DFT results

Q: What does HSE06 give for Ta2V2C3 (001) in C2/m (5.0 Å thick layer)?
A: The density of states within about 0.2 eV of the Fermi energy is 0.249 states/eV per atom.